At the r2SCAN level, the Cd-Al compound Cd$_{5}$Al$_{2}$ in No. 15 shows a mass per unit volume of 7.023 g cm⁻³, an average nearest-neighbor distance of 2.918 angstrom, a lattice parameter a of 13.63 angstrom, a b lattice parameter of 5.240 angstrom, a unit cell dimension c of 8.174 angstrom and an angle β between the conventional lattice vectors a and c of 93.50 deg.
According to HSE06, CsSnI$_{3}$ (cesium tin iodide) in No. 63 has a mass per unit volume of 4.532 g cm⁻³, an average nearest-neighbor distance of 3.334 angstrom, a lattice parameter a of 4.729 angstrom, a b lattice parameter of 16.04 angstrom, a unit cell dimension c of 12.22 angstrom and an average Sn-site bond length (6 nearest neighbors) of 3.203 angstrom.
At the r2SCAN level, ordered GaSb$_{0.5}$As$_{0.5}$ in No. 46 shows a mass per unit volume of 5.130 g cm⁻³, an average nearest-neighbor distance of 2.514 angstrom, a lattice parameter a of 8.353 angstrom, a b lattice parameter of 10.21 angstrom and a unit cell dimension c of 10.21 angstrom.
According to PBEsol, Sc5Ni in P63/mmc has a mass per unit volume of 3.692 g cm⁻³, an average nearest-neighbor distance of 2.713 angstrom, a lattice parameter a of 6.078 angstrom, a unit cell dimension c of 7.972 angstrom and a mean radius of the first coordination shell around the scandium site of 3.228 angstrom.
At the r2SCAN level, CuGeO$_{3}$ (copper germanate) in No. 161 shows a mass per unit volume of 6.421 g cm⁻³, an average nearest-neighbor distance of 1.898 angstrom, a lattice parameter a of 5.000 angstrom and a unit cell dimension c of 13.20 angstrom. Experiment gives CuGeO3 (Pmma) a density of 5.11 g/cm³.
At the r2SCAN level, LaNi$_{2}$SiN in No. 63 shows a mass per unit volume of 7.051 g cm⁻³, an average nearest-neighbor distance of 2.157 angstrom, a lattice parameter a of 3.639 angstrom, a b lattice parameter of 11.26 angstrom, a unit cell dimension c of 6.863 angstrom and a mean radius of the first coordination shell around the nickel site of 1.965 angstrom.
At the rev-vdW-DF2 level, 3R-MoSSe shows a mass per unit volume of 6.008 g cm⁻³, an average nearest-neighbor distance of 2.456 angstrom, a lattice parameter a of 3.238 angstrom, a unit cell dimension c of 18.91 angstrom and an average Mo-site bond length (6 nearest neighbors) of 2.476 angstrom.
At the HSE06 level, Mg$_{6}$OsS$_{6}$O$_{2}$ in No. 139 shows a mass per unit volume of 3.700 g cm⁻³, an average nearest-neighbor distance of 2.374 angstrom, a lattice parameter a of 7.041 angstrom, a unit cell dimension c of 10.14 angstrom and an average Os-site bond length (2 nearest neighbors) of 1.990 angstrom.
According to r2SCAN, Zn$_{3}$InGaSe$_{6}$ (zinc indium gallium selenide) in No. 146 has a mass per unit volume of 5.202 g cm⁻³, an average nearest-neighbor distance of 2.434 angstrom, a lattice parameter a of 6.938 angstrom, a unit cell dimension c of 19.63 angstrom and an average Ga-site bond length (4 nearest neighbors) of 2.429 angstrom.
According to r2SCAN, Mg$_{2}$TeO$_{5}$ in No. 63 has a mass per unit volume of 4.393 g cm⁻³, an average nearest-neighbor distance of 1.924 angstrom, a lattice parameter a of 3.867 angstrom, a b lattice parameter of 10.14 angstrom, a unit cell dimension c of 9.877 angstrom and an average Te-site bond length (6 nearest neighbors) of 1.926 angstrom.
At the r2SCAN level, the Rh-In-Cu compound RhInCu$_{2}$ in No. 25 shows a mass per unit volume of 9.907 g cm⁻³, an average nearest-neighbor distance of 2.613 angstrom, a lattice parameter a of 2.856 angstrom, a b lattice parameter of 8.540 angstrom, a unit cell dimension c of 4.739 angstrom and an average In-site bond length (12 nearest neighbors) of 2.757 angstrom.
According to r2SCAN, BaCr$_{4}$InO$_{7}$ (barium chromium indium oxide) in No. 216 has a mass per unit volume of 5.466 g cm⁻³, an average nearest-neighbor distance of 2.049 angstrom, a lattice parameter a of 8.859 angstrom and an average Cr-site bond length (4 nearest neighbors) of 1.958 angstrom.